{"compound": "PbBrF", "space_group": "P4/nmm", "method": "vdW-DF-cx", "elastic stiffness constant C33 [GPa]": 50.6, "elastic stiffness constant C44 [GPa]": 21.9, "elastic stiffness constant C66 [GPa]": 32.3}
{"compound": "MgAgAs-type PdErSb", "method": "r²SCAN+D3", "elastic stiffness constant C33 [GPa]": 167, "elastic stiffness constant C44 [GPa]": 56.3, "elastic stiffness constant C66 [GPa]": 56.3}
{"compound": "PdCrO2", "space_group": "R-3m", "method": "HSE", "elastic stiffness constant C33 [GPa]": 571, "elastic stiffness constant C44 [GPa]": 52.9, "elastic stiffness constant C66 [GPa]": 83.0}
{"compound": "gamma-copper(I) iodide", "space_group": "F-43m", "method": "vdW-DF-cx", "elastic stiffness constant C33 [GPa]": 56.9, "elastic stiffness constant C44 [GPa]": 21.3, "elastic stiffness constant C66 [GPa]": 21.3, "observed": "C44 18.2 GPa (sphalerite)"}
{"compound": "Ni3Si (trinickel silicide)", "space_group": "Pm-3m", "method": "AM05", "elastic stiffness constant C33 [GPa]": 355, "elastic stiffness constant C44 [GPa]": 154, "elastic stiffness constant C66 [GPa]": 154}
{"compound": "tetragonal barium molybdate", "method": "r²SCANh", "elastic stiffness constant C33 [GPa]": 87.5, "elastic stiffness constant C44 [GPa]": 29.2, "elastic stiffness constant C66 [GPa]": 34.8}
{"compound": "Be4B", "space_group": "P4/nmm", "method": "vdW-DF3-opt2", "elastic stiffness constant C33 [GPa]": 307, "elastic stiffness constant C44 [GPa]": 175, "elastic stiffness constant C66 [GPa]": 107}
{"compound": "α-tin selenide", "space_group": "Pnma", "method": "optB86b-vdW", "elastic stiffness constant C33 [GPa]": 39.7, "elastic stiffness constant C44 [GPa]": 38.3, "elastic stiffness constant C66 [GPa]": 15.3}